Computed values

| Formula | Symmetry | System | Functional | Remark | Result |
|---|---|---|---|---|---|
| Al2O3 (amorphous, 7.2 surface F per nm²) | - | surface O atom (bonded to Al, and to B of the adsorbate; 0.3 Å above the adsorbate-free surface's top heavy atom) beside reacted BCl3 (split into BCl2 (on O) and Cl (on Al)), θ = 0.90 nm⁻² | r2SCAN on r2SCAN+rVV10 geometries | one small patch, and a learned potential made the glass; the surface is metastable, as it has a lower form; other products may be lower | initial-state Bader charge of O (no core hole) -1.60 e; net Bader charge of the core-ionized oxygen atom, core-hole charge included -0.90 e |
| pristine monoclinic HfO2(-111) | - | O atom (in C5HF6O2; bonded to C, and to Hf of the surface; one of 2 alike) of reacted hexafluoroacetylacetone (enol) (split into C5HF6O2 (on Hf) and H (on O)), θ = 0.76 nm⁻² | r2SCAN on r2SCAN+rVV10 geometries | other products may be lower; less sure, as electrons probably drifted into a level that the hole pulls down | net Bader charge of the core-ionized oxygen atom, core-hole charge included -0.73 e; Bader electrons gained by the adsorbate upon core-hole creation (overestimates the charge transfer) 0.20 |
| Ir(111) with a quarter monolayer of O adsorbed at fcc hollows in a (2×2) pattern | - | surface O atom (bonded to Ir, and to B of the adsorbate; 0.8 Å above the adsorbate-free surface's top heavy atom) beside reacted B2H6 (split into B2H4 (on Ir and O) and 2 × H (on Ir)), θ = 0.98 nm⁻² | r2SCAN on r2SCAN+rVV10 geometries | other products may be lower | initial-state Bader charge of O (no core hole) -1.25 e; net Bader charge of the core-ionized oxygen atom, core-hole charge included -0.83 e |
| a-Si3N4 with 4.3 NH2/nm² and 4.3 NH/nm² | - | O atom (bonded to O, and to Si of the surface) of intact adsorbed O3, θ = 0.86 nm⁻² | r2SCAN on r2SCAN+rVV10 geometries | one small patch, and a learned potential made the glass; the surface is metastable, as it has a lower form; at best metastable, as a reacted form is lower; less sure, as electrons probably drifted into a level that the hole pulls down | net Bader charge of the core-ionized oxygen atom, core-hole charge included -0.38 e; Bader electrons gained by the adsorbate upon core-hole creation (overestimates the charge transfer) 0.35 |
| bixbyite In2O3 | - | C–H complex (C_O–H_i), defect charge of -1 | r2SCAN | - | avg. Bader charge (3 O sites, 3.4 Å from defect center) -1.29 e; avg. Bader charge (2 In sites, 3.4 Å from defect center) 1.92 e |
| α-cristobalite SiO2 (101) with silanol number α_OH = 4.9 nm⁻² (single silanols) | - | surface O atom (bonded to Si, and to Sn of the adsorbate; 0.4 Å below the adsorbate-free surface's top heavy atom) beside the adsorbed product of the step O-Sn(NMe2)3* + H → O-Sn(NMe2)2(NMeCH2)* + H2 (earlier: Sn(NMe2)4 binds at O-H and loses NMe2 as HNMe2), θ = 0.61 nm⁻² | r2SCAN on r2SCAN+rVV10 geometries | the product may have lower forms | initial-state Bader charge of O (no core hole) -1.48 e; net Bader charge of the core-ionized oxygen atom, core-hole charge included -0.85 e |
| bare C54-TiSi2(001) | - | O atom (bonded to Ru, and to Si and Ti of the surface; one of 2 alike) of intact adsorbed RuO4, coverage 0.64 per nm² | r2SCAN on r2SCAN+rVV10 geometries | the thin slab distorts; the surface is metastable, as it has a lower form; partly dissociated, with a bond stretched by over 18%; at best metastable, as a reacted form is lower; a bond of the surface opens | initial-state Bader charge of O (no core hole) -1.38 e; net Bader charge of the core-ionized oxygen atom, core-hole charge included -0.89 e; Bader electrons gained by the adsorbate upon core-hole creation (overestimates the charge transfer) 0.61; range (max − min) of O 1s shifts over like atoms in the initial-state approximation 0.20 eV |
| monoclinic ZrO2 | - | substitutional Ir on the Zr site (Ir_Zr), defect charge of -1 | r2SCAN | - | avg. Bader charge (2 O sites, 2.0 Å from defect center) -1.17 e; avg. Bader charge (2 O sites, 2.1 Å from defect center) -1.23 e; avg. Bader charge (2 O sites, 2.2 Å from defect center) -1.27 e; atoms-in-molecules (AIM) charge of one oxygen atom 2.9 Å from the defect's center -1.30 e; atoms-in-molecules (AIM) charge of one zirconium atom 3.1 Å from the defect's center 2.65 e; atoms-in-molecules (AIM) charge of one zirconium atom 3.3 Å from the defect's center 2.65 e |
| InGaZnO4 | No. 10 | Li–Si complex (Li_Zn–Si_Ga), row-ordered Ga/Zn, charge state 0 | r2SCAN | - | atoms-in-molecules (AIM) charge of one oxygen atom 1.0 Å from the defect's center -1.52 e; atoms-in-molecules (AIM) charge of one oxygen atom 2.3 Å from the defect's center -1.49 e; atoms-in-molecules (AIM) charge of one oxygen atom 2.4 Å from the defect's center -1.49 e; atoms-in-molecules (AIM) charge of one oxygen atom 2.5 Å from the defect's center -1.29 e; atoms-in-molecules (AIM) charge of one oxygen atom 2.7 Å from the defect's center -1.32 e; atoms-in-molecules (AIM) charge of one zinc atom 2.8 Å from the defect's center 1.33 e |
| InAs | No. 216 | O on As's site at the intrinsic stacking fault on (111), defect charge of +1 | r2SCAN (VASP) | - | QTAIM charge of O in the site adjacent to the fault plane -1.1 e; minimum O–In separation for the site nearest the fault plane 2.367 angstrom; O off-site displacement (site nearest the fault plane) 0.01 angstrom; Bader charge of O far from the fault -1.1 e; shortest O–In bond length far from the fault 2.360 angstrom; off-center displacement of O far from the fault 0.01 angstrom |
| anatase (TiO2) | - | substitutional Mg on the Ti site (Mg_Ti), defect charge of -2 | r2SCAN | - | avg. Bader charge (4 O sites, 2.0 Å from defect center) -1.18 e; avg. Bader charge (2 O sites, 2.1 Å from defect center) -1.18 e; avg. Bader charge (4 Ti sites, 3.0 Å from defect center) 2.31 e; avg. Bader charge (4 Ti sites, 3.7 Å from defect center) 2.31 e; atoms-in-molecules (AIM) charge of one oxygen atom 3.9 Å from the defect's center -1.17 e |
| HfZrO4 | Pc | interstitial O next to interstitial O, polar orthorhombic phase, Hf and Zr in alternate (001) planes, charge +2, on the O site with 2 Hf at 2.04 to 2.13 Å and 1 Zr at 2.17 Å and the O site with 2 Zr at 2.04 to 2.16 Å and 1 Hf at 2.13 Å | r2SCAN | - | net Bader charge of one oxygen atom located 3.1 Å from the center of the defect, for the higher-valued of 2 kinds of site there -0.70 e; atoms-in-molecules (AIM) charge of one zirconium atom 3.1 Å from the defect's center 2.67 e; atoms-in-molecules (AIM) charge of one oxygen atom 3.3 Å from the defect's center -1.30 e; atoms-in-molecules (AIM) charge of one zirconium atom 3.6 Å from the defect's center 2.68 e; atoms-in-molecules (AIM) charge of one oxygen atom 3.9 Å from the defect's center -1.34 e |
| clean GaAs(110) slab | - | O atom (in ClMoO2; bonded to Mo, and to Ga of the surface; one of 2 alike) of the adsorbed product of the step MoO2Cl2 → MoO2Cl* + Cl*, θ = 0.74 nm⁻² | r2SCAN on r2SCAN+rVV10 geometries | the product may have lower forms; less sure, as electrons probably drifted into a level that the hole pulls down | net Bader charge of the core-ionized oxygen atom, core-hole charge included -0.65 e; Bader electrons gained by the adsorbate upon core-hole creation (overestimates the charge transfer) 0.61 |
| bare NiSi(010), in the setting Pnma, whose b is the shortest axis | - | O atom (in OH; bonded to H, and to Si of the surface) of reacted acetic acid (split into C2H3O (on Ni and Si) and OH (on Si)), coverage 0.89 per nm² | r2SCAN on r2SCAN+rVV10 geometries | the thin slab distorts; the surface is metastable, as it has a lower form; other products may be lower | initial-state Bader charge of O (no core hole) -1.47 e; net Bader charge of the core-ionized oxygen atom, core-hole charge included -0.97 e; Bader electrons gained by the adsorbate upon core-hole creation (overestimates the charge transfer) 0.37 |
| periclase (MgO) | - | substitutional B on the Mg site (B_Mg), charge -1, atom: O with 5 Mg at 1.96 to 2.05 Å, 3.0 Å from the defect | r2SCAN | - | ground-state partial charge on oxygen from Bader analysis -1.64 e; O Bader charge variation ΔQ with respect to the perfect lattice 0.03 e |
| clean AlN(10-10) slab | - | O atom (in CHO2; bonded to C, and to Al of the surface; one of 2 alike) of reacted HCOOH (split into CHO2 (on Al) and H (on N)), θ = 1.08 nm⁻² | r2SCAN on r2SCAN+rVV10 geometries | other products may be lower | initial-state Bader charge of O (no core hole) -1.33 e; range (max − min) of O 1s shifts over like atoms in the initial-state approximation 0.06 eV |